DFT results

With PBEsol, we obtain for trigonal ZrNb2N3 (P-3m1) a heat of formation of -1.5 eV per atom. With PBEsol, we obtain for trigonal YScV2O6 (P-3m1) (ferromagnetic order) (remark: doubtful: it includes the strain energy of another functional's geometry) a heat of formation of -2.9 eV per atom. Calculations on cubic HfCoSi (F-43m) with SevenNet-0 (machine-learned potential) yield a heat of formation of -0.7 eV per atom. With RPBE, we obtain for InScO3 (P63/mmc) (remark: doubtful: it includes the strain energy of another functional's geometry) a heat of formation of -2.3 eV per atom.